r²SCAN predicts that Cr2Ni9Sn (P4/mmm) has a magnetisation of 0.36 T and a spin polarisation at Fermi level of 80 %. r²SCAN gives Ca3Pt8Bi (R3m) a mean Bader charge (Ca) of 1.43 e, a mean Bader charge (Pt) of -0.61 e and a mean Bader charge (Bi) of 0.58 e. r²SCAN+rVV10 gives CuGa2AsTe2 (I-4m2) a mean electron mass of 0.07 m_e. r²SCAN predicts that V12CrAl3 (Pmmm) has an electrons per atom (filled shells, V 3d) of 4.0, a band centre from the Fermi level (filled shells, V 3d) of -1.42 eV, an electrons per atom (filled shells, Cr 3d) of 5.1, a band centre from the Fermi level (filled shells, Cr 3d) of -1.79 eV, an electrons per atom (filled shells, Al 3p) of 2.6 and a band centre from the Fermi level (filled shells, Al 3p) of -2.62 eV. r²SCAN gives Sr3Ag2Sn3 (Cmcm) a states at the Fermi level per eV per atom of its element (Sr 4d) of 0.36, a states at the Fermi level per eV per atom of its element (Ag 4d) of 0.072, a states at the Fermi level per eV per atom of its element (Sn 5s) of 0.018 and a states at the Fermi level per eV per atom of its element (Sn 5p) of 0.67. r²SCAN gives Ti4C2AsSe (P-6m2) an energy of formation of -1.11 eV/atom. r²SCAN+rVV10 predicts that C15H11N3O3 (P-1) has a nearest neighbours (C–H) of 1.08 Å, a nearest neighbours (C–O) of 1.22 Å, a nearest neighbours (O–N) of 1.23 Å, a nearest neighbours (N–N) of 1.33 Å, a nearest neighbours (C–N) of 1.35 Å and a nearest neighbours (C–C) of 1.37 Å. r²SCAN+rVV10 predicts that C8H11N4NaO8 (P-1) has an elastic constant (C45) of -1.3 GPa, an elastic constant (C46) of 0.0 GPa and an elastic constant (C56) of -0.5 GPa. r²SCAN gives CsAlH5As3O12 (Cc) an elastic constant (C11) of 111 GPa, an elastic constant (C12) of 27.8 GPa, an elastic constant (C13) of 26.7 GPa, an elastic constant (C22) of 56.7 GPa, an elastic constant (C23) of 23.0 GPa and an elastic constant (C33) of 60.8 GPa. r²SCAN predicts that YCuSn (Pnma) has a states at Fermi level with spin-orbit coupling of 0.30 per eV per atom. r²SCAN gives MgNb4Pt5 (P4/mmm) a unscreened plasma energy of free electrons of 5.43 eV, a least unscreened plasma energy over polarisations of 3.83 eV, a lowest plasmon of 11.46 eV, a plasmonic quality −ε1/ε2 at 633 nm of 0.33, a sunlight absorbed by an opaque piece of 35 % and a daylight through a 10 nm film of 18 %. r²SCAN+U shifted to the HSE06 gap gives BaFeRhO6 (P312) a refractive index at 589 nm (across c) of 3.08 and a refractive index at 589 nm (along c) of 2.84. r²SCAN gives CaPd3Sn2 (P6/mmm) an interband ε2 (0.5 eV) of 49, an interband ε2 (0.75 eV) of 37, an interband ε2 (1 eV) of 26, an interband ε2 (1.25 eV) of 20, an interband ε2 (1.5 eV) of 17 and an interband ε2 (2 eV) of 11. r²SCAN gives ordered Sc7Zr0.5Ti0.5 (Amm2) a plasma frequency of 1.80 eV, a rms Fermi velocity of 1.87 ×10⁵ m/s, a resistivity times mean free path of 31.2 ×10⁻¹⁶ Ω m², a lowest plasma frequency of 1.75 eV, a highest plasma frequency of 1.82 eV and a resistivity times mean free path along best axis of 29.0 ×10⁻¹⁶ Ω m². r²SCAN+rVV10 predicts that TaS3 (C2/m) has a bulk modulus of 41 GPa. r²SCAN predicts that LaY2ScIn4 (R-3m) has an absorption of a small sphere in water (400 to 700 nm) of 16 μm²/μm³ and an absorption of a small sphere in water (700 to 1350 nm) of 4.0 μm²/μm³. r²SCAN gives Ca3Ag8Sn (R3m) an absorption of a small sphere in water (400 to 700 nm) of 25 μm²/μm³ and an absorption of a small sphere in water (700 to 1350 nm) of 3.8 μm²/μm³. HSE predicts that RbTl4Br2Cl3 (Immm) has a calculated least direct gap of 3.31 eV, a calculated band gap with spin-orbit coupling of 3.06 eV and a calculated least direct gap with spin-orbit coupling of 3.06 eV. r²SCAN gives ZrPdP (P-62m) an absorption of a small sphere in water (400 to 700 nm) of 12 μm²/μm³ and an absorption of a small sphere in water (700 to 1350 nm) of 5.9 μm²/μm³. HSE gives Na2Cr2O7·2H2O (P21) a calculated band gap of 4.30 eV. r²SCAN gives ScPd5In4 (P4/mmm) a field gradient Vzz (Sc) of 1.71 ×10²¹ V/m², a field gradient's asymmetry (Sc) of 0.00, a quadrupole coupling size (Sc) of 9.08 MHz and a highest NQR line (Sc) of 1.95 MHz. r²SCAN gives Ca4AgAuN2 (Amm2) a plasma frequency of 0.85 eV, a rms Fermi velocity of 3.66 ×10⁵ m/s, a resistivity times mean free path of 286 ×10⁻¹⁶ Ω m², a lowest plasma frequency of 0.10 eV, a highest plasma frequency of 1.08 eV and a resistivity times mean free path along best axis of 186 ×10⁻¹⁶ Ω m². r²SCAN+U+rVV10 gives Fe2AsI8 (Cm) a field gradient Vzz (As) of -2.12 ×10²¹ V/m², a field gradient's asymmetry (As) of 0.88, a quadrupole coupling size (As) of 16.0 MHz and a highest NQR line (As) of 8.94 MHz. r²SCAN predicts that Sr2RhAu (P21/m) has an interband ε2 (0.5 eV) of 32, an interband ε2 (0.75 eV) of 29, an interband ε2 (1 eV) of 30, an interband ε2 (1.25 eV) of 22, an interband ε2 (1.5 eV) of 19 and an interband ε2 (2 eV) of 15. r²SCAN predicts that Mg2InVN4 (Pmn21) has an electrons per atom (filled shells, In 5s) of 0.8, a band centre from the valence band top (filled shells, In 5s) of -6.44 eV, an electrons per atom (filled shells, In 5p) of 1.0, a band centre from the valence band top (filled shells, In 5p) of -2.86 eV, an electrons per atom (filled shells, V 3d) of 3.1 and a band centre from the valence band top (filled shells, V 3d) of -2.60 eV. r²SCAN predicts that ordered Na0.625Li0.375Cl (R-3m) has an electron mass (in the ab plane) of 0.44 m_e and an electron mass (along c) of 0.43 m_e. r²SCAN+rVV10 shifted to the HSE06 gap predicts that ZrP2Se7 (Fddd) has a refractive index at long wavelengths of 2.72, an electronic permittivity of 7.40, a refractive index at 589 nm of 3.19, a birefringence at long wavelengths of 0.290, a birefringence at 589 nm of 0.305 and an onset of direct absorption at 1 per μm of 1.97 eV. r²SCAN gives Pd5AgAu2 (Pbam) a calculated band gap of 0.00 eV. r²SCAN+U gives Ca4Mn2O7 (Cmce) a net moment of 0.00 μB/atom. r²SCAN gives LuY3S4 (C2/m) a field gradient Vzz (Lu) of 0.61 ×10²¹ V/m², a field gradient's asymmetry (Lu) of 0.71, a quadrupole coupling size (Lu) of 51.1 MHz and a highest NQR line (Lu) of 10.4 MHz. r²SCAN predicts that SrFeGe2 (P21/m) has a mean Bader charge (Sr) of 1.35 e, a mean Bader charge (Fe) of 0.20 e and a mean Bader charge (Ge) of -0.78 e. r²SCAN predicts that NbRhPtZn (I-4m2) has an interband ε2 (3 eV) of 25 and an interband ε2 (5 eV) of 9.7.